First-principles data

Calculations on an O atom (bonded to 2 In, 1 Ga and 1 Zn; 2.84 Å from the defect) at an O vacancy holding one H (charge -1; as H on metal; the missing O was bonded to 3 In; nearest metals In at 2.1 Å, In at 2.6 Å, In at 2.6 Å, Ga at 2.6 Å and Ga at 3.1 Å) in amorphous indium gallium zinc oxide with an atomic ratio of In:Ga:Zn = 2:1:3 with r2SCAN (remark: such values missed their lab check; a learned potential made the glass; the structure isn't a minimum in HSE06; it may ionize in a larger cell; metals trap two of the electrons, and in HSE06 such forms are almost never as stable as charge +1; the sign means little, as η is near 1) yield a ¹⁷O QCC (C_Q) of 1.27 MHz and an electric field gradient asymmetry parameter of 0.93.